Simulation summary

With HSE06, we obtain for CaGa₂ [P6/mmm, No. 191] (remark: doubtful: it relaxed to a cell whose proportions differ from the given one's by over 8%) a density of states within about 0.2 eV of the Fermi energy of 0.381 states/eV per atom and an avg. Fermi velocity vF of 6.830 10⁵ m/s.

With r2SCAN+SOC, we obtain for Ca₂ZnSb₂ [C2/m, No. 12] ((010) biaxial strain, ε = -1%) a density of states within about 0.2 eV of the Fermi energy of 0.073 states/eV per atom.

With GGA-PBEsol, we obtain for MnPtNiSn [F4̄3m, No. 216] (at p = 4 GPa) a density of states within about 0.2 eV of the Fermi energy of 0.588 states/eV per atom, an avg. Fermi velocity vF of 5.014 10⁵ m/s, a spin polarization near the Fermi level of -26.44 % and a highest spin magnetic moment among all atomic sites of 3.616 μ_B.

With HSE06, we obtain for Ba₂PtCu [P2₁/m, No. 11] a density of states within about 0.2 eV of the Fermi energy of 0.470 states/eV per atom, a Hill shear modulus of 13.78 GPa, a Young's modulus (Voigt–Reuss–Hill average) of 34.77 GPa, a ΔE (vs. R3m phase) of 26.78 meV per atom, a Poisson's ratio (Hill) of 0.262 and a longitudinal sound velocity vl (polycrystalline) of 2.474 km s⁻¹.